First-principles data

[DFT (r2SCAN)] non-crystalline InGaZnO4, O atom (bonded to 2 In, 1 Ga and 1 Zn at 1.90 to 2.25 Å), non-defective cell, melt-quench realization 2 (remark: such values missed their lab check; a learned potential made the glass): NQCC C_Q for ¹⁷O = -3.85 MHz, asymmetry parameter η of the electric field gradient tensor = 0.43